| compound | symmetry | theory | V/N [Å3/atom] |
|---|---|---|---|
| Zr3S5Te | P3m1, no. 156 | DFT-LDA | 22 |